Calculated properties

[SevenNet-0+D3(BJ) (machine-learned potential)] monoclinic Ge3Si3N8 in #6, C replacing N (site 3 of 8), sublattice concentration 1/16: ΔE_sub = 3.31 eV
[r2SCAN+D3(BJ)] trigonal TaWS3Se in #156, Te replacing Se (next to 3 W), sublattice concentration 1/6: ΔE_sub = 0.88 eV
[DFT (PBE)] NiGa2S4, In replacing Ga in a sheet, sublattice concentration 1/8 (remark: not the ground state): ΔE_sub = 0.49 eV
[DFT (r2SCAN)] TiCoNiSi6 in Cm, Cu substituting for Ni, 1 in 4 (remark: doubtful: it includes the strain energy of another functional's geometry): ΔE_sub = 1.59 eV
[DFT (PBEsol)] alpha-Ta, substitutional Zr, sublattice concentration 1/32: ΔE_sub = 0.48 eV
[DFT (PBEsol)] trigonal Al2CS in #156, Si replacing Al (4-fold site), sublattice concentration 1/18: ΔE_sub = 2.20 eV
[DFT (PBEsol)] CoNi3Al4 in Im-3m, Sn substituting for Al, 1 in 16: ΔE_sub = 1.53 eV
[SevenNet-0 (machine-learned potential)] cubic Pd in #225, substitutional Cd, sublattice concentration 1/27: ΔE_sub = -0.85 eV
[PET-MAD-S 1.6 (machine-learned potential)] triclinic Ge3Si13 in #1, P replacing Si (site 4 of 13), sublattice concentration 1/26: ΔE_sub = 0.12 eV
[PBE+D3] rhombohedral LiF2H in #166, O replacing F, sublattice concentration 1/16: ΔE_sub = 3.97 eV
[SevenNet-0 (machine-learned potential)] tetragonal Ga2AlN3 in #119, Si replacing Al, sublattice concentration 1/5: ΔE_sub = 0.81 eV
[DFT (PBEsol)] tetragonal WMoGe2Si2 in #99, vanadium replacing W, sublattice concentration 1/4 (remark: doubtful: it includes the strain energy of another functional's geometry): ΔE_sub = -0.50 eV
[PET-OMat-S (machine-learned potential)] triclinic Cd3Hg3Se2Te4 in #1, Cl replacing Se (site 1 of 2), sublattice concentration 1/4: ΔE_sub = -0.51 eV
[DFT (PBE)] trigonal TiMoN2 in #164, C replacing N, sublattice concentration 1/18 (remark: doubtful: it includes the strain energy of another functional's geometry): ΔE_sub = 1.67 eV
[PET-OMat-S (machine-learned potential)] orthorhombic HfTiN2 in #59, Ge replacing Ti, sublattice concentration 1/8: ΔE_sub = 5.35 eV
[r2SCAN+D3(BJ)] rhombohedral NaLiNb2O6 in #146, N replacing O (4-fold site), sublattice concentration 1/24: ΔE_sub = 5.34 eV
[DFT (r2SCAN)] Sb4S3Te3, Br replacing S (5-fold site) in a sheet, sublattice concentration 1/6 (remark: doubtful: it includes the strain energy of another functional's geometry): ΔE_sub = -0.06 eV
[DFT (PBE)] TiSTe, P replacing S in a sheet, in-plane biaxial strain ε = +3%, substitution fraction 1/12 (remark: doubtful: it includes the strain energy of another functional's geometry): ΔE_sub = 1.58 eV
[MACE-MPA-0 (machine-learned potential)] η2-AlCu, Ag replacing Cu (site 3 of 3), sublattice concentration 1/15: ΔE_sub = 0.66 eV
[MACE-MPA-0 (machine-learned potential)] orthorhombic ThOs2B2 in #70, La replacing Th, sublattice concentration 1/6: ΔE_sub = 0.41 eV
[DFT (r2SCAN)] tetragonal HfVSi in #129, Al replacing Si, sublattice concentration 1/8: ΔE_sub = 1.69 eV
[vdW-DF-C09] tetragonal SrAuSi3 in #107, Pd replacing Au, sublattice concentration 1/5 (remark: doubtful: it includes the strain energy of another functional's geometry): ΔE_sub = -0.89 eV
[SevenNet-l3i5 (machine-learned potential)] tetragonal HfZrO4 in #115, Si replacing Zr, sublattice concentration 1/4: ΔE_sub = 2.51 eV
[MACE-MPA-0 (machine-learned potential)] trigonal Zr2S3Se in #156, As replacing S (site 2 of 3), sublattice concentration 1/12 (remark: doubtful: it includes the strain energy of another functional's geometry): ΔE_sub = 2.50 eV